LDA (VASP, on a learned potential's structure) gives a (20-21) grain boundary in Ru a GB energy of 1.14 J m-2.